Task: estimate the r2SCAN result for the HgIn$_{2}$Te$_{2}$(110) surface (space group Ibam).
Answer: WF 4.58 eV

Q: What does r2SCAN give for the (201) surface of V2Rh5Si (space group Pbam)?
A: The WF is 4.87 eV.